{"formula": "orthorhombic InCuKS3", "sg": "Imm2, no. 44", "xc": "revPBE+D3(BJ)", "volume [Å³/atom]": 21}
{"formula": "monoclinic InGa2BP4", "sg": "Pm, no. 6", "xc": "PET-OMAD-S (machine-learned potential)", "volume [Å³/atom]": 19}
{"formula": "orthorhombic NbTaCN", "sg": "Pmm2, no. 25", "xc": "PBE", "volume [Å³/atom]": 11}
{"formula": "trigonal ordered Ga0.625Al0.375Se", "sg": "P3m1, no. 156", "xc": "PET-OMat-S+D3(BJ) (machine-learned potential)", "volume [Å³/atom]": 24}